Within TASK, a Si dangling bond (backed by three C) with N in place of the Si near the interface of SiO2 on the polar faces of 4H-SiC (model 2) (0.8 Å into the 4H-SiC from interface 1, the Si face, (0001), of 4H-SiC against SiO2) (remark: one site in one model; one charge is only metastable; the same calculation in HSE06 missed its lab check) is found to have an ε(+2/+1) − E$_{VBM}$, 4H-SiC of -0.48 eV and an ε(-1/-2) − E$_{VBM}$, 4H-SiC of 3.08 eV.
a vacancy on the C site near the Al$_{2}$O$_{3}$-on-4H-SiC(0001) interface (1.4 Å into the 4H-SiC from interface 1, the Si face, (0001), of 4H-SiC against Al2O3, at a site bonded to 4 Si) was studied in DFT-HSE06 (remark: one site in one model; a metastable level; this method missed its lab check), where its ε(0/-1) − E$_{VBM}$, 4H-SiC equals 3.12 eV, its 0/-1 transition level below the CBM of 4H-SiC equals 0.01 eV, its defect level (0/-1) above E$_{V}$ of a-Al$_{2}$O$_{3}$ equals 4.71 eV, its energy from the 0/-1 transition level up to the amorphous Al$_{2}$O$_{3}$ CBM equals 0.73 eV, its ε(-1/-2) − E$_{VBM}$, 4H-SiC equals 2.72 eV and its -1/-2 transition level below the CBM of 4H-SiC equals 0.41 eV.